Simulation summary

the reaction CCHCHCO* → CCHCHC* + O* on Rh(211) was studied in r2SCAN+rVV10//rev-vdW-DF2 (remark: the same calculation in rev-vdW-DF2 missed its lab check; the slab's lower magnetic state isn't used), where its forward activation barrier from the adsorbed reactant equals 0.93 eV.